the [001] symmetric tilt grain boundary Σ17(530) of body-centred cubic Mo was studied in r2SCAN (remark: not checked against measurements), where its work of separation equals 4.55 J/m².